Formula, Space group, Theory, Static Kurtz–Perry effective NLO coefficient dKP [pm/V], Static SHG d_max (parallel polarizations) [pm/V]
PbRbF3, R3m, "r²SCAN, static, by perturbation theory", 1.69, 3.08
NbRbO3, R3m, "r²SCAN, static, by perturbation theory", 16.03, 20.62
Na3VO4, Pmn21, "r²SCAN, static, by perturbation theory", 0.65, 1.14
cation-ordered wurtzite WZn3N4, -, "r²SCAN, static, by perturbation theory", 11.50, 18.02
CaICl, P2_13, "r²SCAN, static, by perturbation theory", 2.63, 3.59
SnHgS3, C222_1, "r²SCAN, static, by perturbation theory", 29.51, 40.32
ZnAl2Te4, I-4, "r²SCAN, static, by perturbation theory", 34.97, 47.78
VBaLiO4, Cc, "r²SCAN, static, by perturbation theory", 3.33, 4.88
BaLi2GeO4, I-42m, "r²SCAN, static, by perturbation theory", 1.30, 1.78
Li4Sc2Si2O9, P1, "r²SCAN, static, by perturbation theory", 1.84, 2.69
VLiK2O4, I-4, "r²SCAN, static, by perturbation theory", 2.58, 3.52
NaHS, R3m, "r²SCAN, static, by perturbation theory", 2.38, 3.35
CsSbO2, Pma2, "r²SCAN, static, by perturbation theory", 1.31, 3.09
NbSbO4, Pna2_1, "r²SCAN, static, by perturbation theory", 3.80, 5.71
WTiRb2O6, R3m, "r²SCAN, static, by perturbation theory", 16.80, 21.36
NbScMg2O6, R3, "r²SCAN, static, by perturbation theory", 1.12, 1.48
PbReO4Cl, Cm, "r²SCAN, static, by perturbation theory", 7.24, 11.99
AlO2H, Pmn2_1, "r²SCAN, static, by perturbation theory", 0.47, 0.80
RbBH4, F-43m, "r²SCAN, static, by perturbation theory", 0.55, 0.75
TiCdAg2S4, I-4, "r²SCAN, static, by perturbation theory", 52.79, 72.12
K2MoO6Te, R3m, "r²SCAN, static, by perturbation theory", 13.10, 17.20
BeCO3, Ama2, "r²SCAN, static, by perturbation theory", 0.85, 1.20
LiSi2N3, Cmc2_1, "r²SCAN, static, by perturbation theory", 1.07, 1.70
Cs3NbO8, I-42m, "r²SCAN, static, by perturbation theory", 1.00, 1.37
NbSCl, R3m, "r²SCAN, static, by perturbation theory", 124.35, 190.82
BiCs3O3, P2_13, "r²SCAN, static, by perturbation theory", 0.17, 0.23
KCaCO3F, P-6m2, "r²SCAN, static, by perturbation theory", 1.61, 2.33
KH2Cl3, Imm2, "r²SCAN, static, by perturbation theory", 1.21, 2.10
CdOsSrH6, F-43m, "r²SCAN, static, by perturbation theory", 16.92, 23.12
TiWSb2O8, P1, "r²SCAN, static, by perturbation theory", 12.32, 26.60